DFT results

crystal & symmetry & system & method & result \\
\hline
CdInGaTeSe3 & P1 & - & r²SCAN+rVV10 & electrons per atom (filled shells, Cd 4d) 10; band centre from the valence band top (filled shells, Cd 4d) -8.00 eV; electrons per atom (filled shells, In 5s) 1.0; band centre from the valence band top (filled shells, In 5s) -5.77 eV; electrons per atom (filled shells, In 5p) 1.6; electrons per atom (filled shells, Ga 4s) 1.1 \\
NdOBr & P4/nmm & - & r²SCAN & elastic constant (C11) 134 GPa; elastic constant (C12) 36.1 GPa; elastic constant (C13) 20.8 GPa; elastic constant (C33) 13.2 GPa; elastic constant (C44) 21.5 GPa; elastic constant (C66) 50.3 GPa \\
Pr2TiO5 & Pnma & - & r²SCAN & electron density of states mass 4.8 m_e; effective density of conduction states at 300 K 2.6e+20 per cm³; distance to the next conduction band 0.00 eV; hole mass 2.8 m_e; hole density of states mass 8.3 m_e; effective density of valence states at 300 K 6e+20 per cm³ \\
MgRh2Ga2 & P4/mbm & - & r²SCAN & bulk modulus 155 GPa \\
GdY2SbO7 & Cmcm & - & r²SCAN & sizes of spin moments (with spin-orbit coupling, Gd) 6.85 μB \\
Sr2CaAg2 & P4/mbm & - & r²SCAN & nearest neighbours (Ag–Ag) 2.91 Å; nearest neighbours (Ca–Ag) 3.35 Å; nearest neighbours (Sr–Ag) 3.39 Å \\
SnRuIrO6 & P42nm & - & r²SCAN & sizes of spin moments (with spin-orbit coupling, Ru) 0.94 μB; sizes of spin moments (with spin-orbit coupling, Ir) 0.28 μB; net spin moment (with spin-orbit coupling) 1.04 μB per formula unit \\
SrNbO2N & I4/mcm & - & r²SCAN & electron density of states mass 1.1 m_e; effective density of conduction states at 300 K 3.1e+19 per cm³; distance to the next conduction band 0.08 eV; hole mass 0.39 m_e; hole density of states mass 0.86 m_e; effective density of valence states at 300 K 2e+19 per cm³ \\
Y6FeSb2 & P-62m & 121Sb Mössbauer spectrum & r²SCAN+rVV10 & isomer shift against InSb (Sb) 1.78 mm/s; quadrupole coupling (Sb) 0.92 mm/s; field gradient Vzz (Sb) -2.10 ×10²¹ V/m²; field gradient's asymmetry (Sb) 0.00 \\
Rb2PbAs2O7 & C2/c & - & r²SCAN & volume 17.7 Å³/atom \\
SrThAs2 & R-3m & - & r²SCAN+rVV10 & mean Bader charge (Sr) 1.43 e; mean Bader charge (Th) 2.03 e; mean Bader charge (As) -1.73 e \\
C10H6N6O3 & P-1 & - & r²SCAN+rVV10 & hole mass (at 8° from a) 5.8 m_e; hole mass (at 8° from b) 9.5 m_e \\
HoCrB4 & Pbam & - & r²SCAN & volume 9.7 Å³/atom \\
Ni2PtCu5 & I4/mmm & - & r²SCAN & absorption of a small sphere in water (400 to 700 nm) 18 μm²/μm³; absorption of a small sphere in water (700 to 1350 nm) 4.3 μm²/μm³ \\
Nb2V3Si & P6_3/mmc & - & r²SCAN & field gradient Vzz (Nb) -3.44 ×10²¹ V/m²; field gradient's asymmetry (Nb) 0.00; quadrupole coupling size (Nb) 26.6 MHz; highest NQR line (Nb) 4.44 MHz; field gradient Vzz (V) -0.90 ×10²¹ V/m²; field gradient's asymmetry (V) 0.30 \\
Zr4Al3 & P6/mmm & - & r²SCAN & bulk modulus 112 GPa \\